First-principles data

orthorhombic SnSrO$_3$ in #74, +6.75% shear strain between [001] and [100]
functional: rigid-ion Morse (force field)
remark: doubtful
energy relative to the unstrained cell: 13.35 meV/atom
shear stress: 5.339 GPa

tetragonal MgO in #136, -1% uniaxial strain along [110]
functional: PET-OMAD-S (machine-learned potential)
energy relative to the unstrained cell: 0.493 meV/atom
uniaxial stress, positive in tension: -1.229 GPa

orthorhombic RuAsP in #31, +3% biaxial strain in the (001) plane, other dimensions held
functional: r2SCAN
energy relative to the unstrained cell: 35.95 meV/atom
mean in-plane stress, positive in tension: 11.56 GPa

8H-ZnS, +1.6% biaxial strain in the (11-20) plane, other dimensions held
functional: PBEsol
energy relative to the unstrained cell: 5.444 meV/atom
mean in-plane stress, positive in tension: 2.748 GPa

orthorhombic Cu$_2$SiS$_3$ in #36, +2% uniaxial strain along [100]
functional: r2SCAN
energy relative to the unstrained cell: 2.324 meV/atom
uniaxial stress, positive in tension: 2.140 GPa

orthorhombic Be$_4$CdS$_2$Se$_3$ in #44, -3% uniaxial strain along [010]
functional: SCAN+rVV10
energy relative to the unstrained cell: 6.728 meV/atom
uniaxial stress, positive in tension: -4.126 GPa

trigonal Ga$_6$In$_2$Se$_7$S in #156, +1% biaxial strain in the (0001) plane
functional: rVV10
energy relative to the unstrained cell: 1.436 meV/atom
mean in-plane stress, positive in tension: 0.829 GPa

trigonal Zn$_4$SSe$_3$ in #156, -0.5% biaxial strain in the (0001) plane
functional: PBEsol
energy relative to the unstrained cell: 0.462 meV/atom
mean in-plane stress, positive in tension: -0.691 GPa

scheelite-type VYO$_4$, -1% biaxial strain in the (100) plane
functional: r2SCAN
energy relative to the unstrained cell: 1.686 meV/atom
mean in-plane stress, positive in tension: -2.296 GPa

zinc blende GaN in #216, +3% shear strain between [110] and [001]
functional: Tersoff (force field)
energy relative to the unstrained cell: 4.102 meV/atom
shear stress: 3.856 GPa

rhombohedral AuAg$_3$Se$_2$ in #155, +2% uniaxial strain along [11-20], other dimensions held
functional: PET-MAD-S 1.6 (machine-learned potential)
energy relative to the unstrained cell: 1.491 meV/atom
uniaxial stress, positive in tension: 1.102 GPa

monoclinic BiInO$_4$ in #13, +3% biaxial strain in the (001) plane, other dimensions held
functional: HSE06
energy relative to the unstrained cell: 22.93 meV/atom
mean in-plane stress, positive in tension: 8.811 GPa